Simulation summary

We ran HSE06 hybrid DFT on Pd2RbCs3H8 [P-4] (remark: doubtful: it includes the strain energy of another functional's geometry) and found that its mixing energy relative to Cs2PdH4 and Rb2PdH4 in the P42/mnm structure is 1.948 meV atom⁻¹.